Calculations on Hf3VO8 in Pm, #6 with HSE06 yield a net moment of 0.08 μB per atom.